We ran r²SCAN+D3(BJ) on the (0 1 0) facet of monoclinic Ga₂AlLi₃O₆ [Cm] (4.6-Å-thick slab) and found that its ionization potential (IP) is 6.47 eV.
We ran DFT-r2SCAN on the (1 0 0) facet of orthorhombic TaZrN₃ [Pnma] (5.7-Å-thick slab) and found that its ionization potential (IP) is 5.74 eV.
When a 2D slab of rhombohedral PtMn₃S₈ [R3̄m] (1-layer) is calculated with DFT-r2SCAN, the ionization potential (IP) is 6.19 eV.
When a slab model of the (001) surface of PtN₂ (≈12 Å thick, N → As substitution at the outermost N sites) is calculated with TM, the ionization potential (IP) is 4.52 eV.
When the (1 0 0) facet of anti-K2NiF4-type K₄OBr₂ (10.2-Å-thick slab) is calculated with PBEsol+D3, the ionization potential (IP) is 2.34 eV.
When the (100) surface of Cs2IrCl4Br2 [I4/mmm] (7.4 Å film) is calculated with DFT-r2SCAN, the ionization potential (IP) is 6.26 eV.
We ran DFT-r2SCAN on the (001) surface of ZnSb2 [P21/c] (4.3 Å film) and found that its ionization potential (IP) is 5.10 eV.
We ran HISS on an As substitutional on Se (AsSe) (site 1 of 5) in a sheet of Ga₈Te₃Se₅ (6.67% As doping) (remark: doubtful) and found that its ionization potential (IP) is 6.21 eV.
When the (0 0 1) facet of tetragonal Ti₂TaO₆ [P4₂/mnm] (8.9-Å-thick slab) is calculated with PBEsol+SOC, the ionization potential (IP) is 3.63 eV.
We ran vdW-DF3-opt1 on a 2D slab of rhombohedral Sc₂CF₂ [R3̄m] (1-layer) and found that its ionization potential (IP) is 5.26 eV.
We ran DFT-PBEsol on the (11-20) surface of CsLiSnCl6 [P312] (6.5 Å film) and found that its ionization potential (IP) is 7.34 eV.
When the (0001) surface of Sr3CoC3N3 [P63/m] (8.0 Å film) is calculated with N12-SX, the ionization potential (IP) is 2.09 eV.
We ran DFT-r2SCAN on the (110) surface of Rb4KF5 [I4/m] (12.4 Å film) and found that its ionization potential (IP) is 5.78 eV.
When a 2D slab of monoclinic GeBiSbTe₄ [Pm] (1-layer) is calculated with DFT-HSE06 (remark: doubtful), the ionization potential (IP) is 5.47 eV.
When the (010) surface of HgGeSe [P21/m] (9.9 Å film) is calculated with DFT-r2SCAN, the ionization potential (IP) is 4.50 eV.
We ran DFT (LDA) on a 2D slab of tetragonal SiSe₂ [P4̄m2] (1-layer) and found that its ionization potential (IP) is 4.61 eV.
When the (112̄0) facet of rhombohedral PbMgF₆ [R3̄] (13.3-Å-thick slab) is calculated with HSE12, the ionization potential (IP) is 11.26 eV.
We ran WC on the (010) surface of BaMg2S3 [Immm] (10.3 Å film) and found that its ionization potential (IP) is 4.66 eV.
We ran DFT (LDA) on the (100) surface of K5H4F [Immm] (7.8 Å film) and found that its ionization potential (IP) is 3.66 eV.
When the (0 0 1) facet of tetragonal SiSn [P4₃22] (H-passivated thin film, t = 5.9 Å) is calculated with DFT-HSE06, the ionization potential (IP) is 5.57 eV.
When a Pd substitutional on Cu (PdCu) in a sheet of SnCu₂Cl₆ (1/8 substitution) is calculated with HSE12s (remark: doubtful), the ionization potential (IP) is 6.47 eV.
We ran r²SCAN+SOC on the (0 1 0) facet of orthorhombic Na₂CsF₃ [Immm] (4.6-Å-thick slab) and found that its ionization potential (IP) is 6.68 eV.
When a neutral S-on-Mo antisite defect (SMo) in a sheet of MoWS₄ (supercell of 24 atoms) is calculated with rSCAN, the ionization potential (IP) is 5.48 eV.
We ran DFT-PBEsol on the (0 0 1) facet of monoclinic In₂O₃ [C2/m] (19.8-Å-thick slab) and found that its ionization potential (IP) is 6.53 eV. Experimentally, In2O3 (Ia-3) has an ionisation energy of 8.15 eV.